r2SCAN+rVV10 gives triclinic C₁₂H₁₆N₆NiO₂S₂ (P1̄) an energy of formation of -0.17 eV/atom.
r2SCAN+rVV10 predicts that triclinic BaAg₂GeTeS₃ (P1) has an energy of formation of -0.82 eV/atom.